Calculated properties

Formula, Case, Method, Remark, log10[k(250 °C)/s⁻¹] for the adsorbed precursor state reacting
amorphous SiO2 with 4.1 OH per nm², "reaction O-[C3H9Si]* + Ru(EtCp)2 → O-Ru(EtCp)* + [C3H9Si]EtCp (Ru(EtCp)2 = bis(ethylcyclopentadienyl)ruthenium) at a full inhibitor layer of (diethylamino)trimethylsilane (bound by SiMe3(NEt2) + H* → SiC3H9* + C4H11N; 2.8 per nm²), less one molecule per cell,, 1.45 nm² cell, gas at 10 Pa", transition-state theory on ωB97M-V//r2SCAN+rVV10, "not checked against measurements; a higher saddle may lie on the way; from a constrained structure, not a true saddle; one patch of a glass that a learned potential made; the slab has a lower form; with estimated vibrations", -27.4